Simulation summary

Calculations on gaseous TiCp(OMe)3⁻ (doublet, anion of: (cyclopentadienyl)trimethoxotitanium) with ωB97X-D3(BJ) yield a shortest distance from the central titanium atom to a ligand carbon atom of 2.405 Å, a longest center-to-ligand Ti–C distance of 2.572 Å, a shortest distance from the central titanium atom to a ligand oxygen atom of 1.915 Å, a longest center-to-ligand Ti–O distance of 1.929 Å, a lowest value of ∠Cp_cent–Ti–O of 111 deg and a max ∠(Cp–Ti–O) of 122 deg. With PBE0-D3(BJ), we obtain for gaseous [TiMe4]2 a shortest Ti-C bond in the coordination sphere of the central atom of 2.071 Å, a max. Ti-C bond length (central atom to ligand) of 2.297 Å, an intrinsic atomic orbital charge on the central Ti of 1.36 e, a q(Ti) of the central atom from Bader analysis of 1.95 e and a distance between the two central atoms of 2.934 Å.